Computed values

Task: estimate the r2SCAN+SOC result for PtMgZnSb (#216).
Answer: volume 18 Å³ per atom